Simulation summary

DD-PBE0 on HSE06 geometries gives a Sc atom occupying a Zr lattice site (Sc_Zr) in monoclinic zirconium dioxide in P2₁/c, no. 14 (charge +1, spin 1, about C1 symmetry, nucleus: Zr with 7 O at 2.06 to 2.25 Å, 2.19 Å from the atom with the most spin) (remark: a lower, rearranged state exists; the isotropic part is numerically unsure by about 3 MHz; the isotropic part lacks core polarization) a ⁹¹Zr isotropic hyperfine coupling constant of 5.16 MHz.
hybrid DFT (HSE06) predicts that an Y atom occupying a Hf lattice site (Y_Hf) in ordered Hf₀.₅Zr₀.₅O₂ in Pc, no. 7 (polar orthorhombic phase, Hf and Zr in alternate (001) planes, charge 0, spin 1/2, about C1 symmetry, nucleus: Zr with 7 O at 2.03 to 2.29 Å, 2.29 Å from the atom with the most spin) (remark: a lower, rearranged state exists; the defect's images may have set the spin's place; the isotropic part is numerically unsure by about 3 MHz; the isotropic part lacks core polarization) has a ⁹¹Zr isotropic hyperfine coupling constant of 4.71 MHz.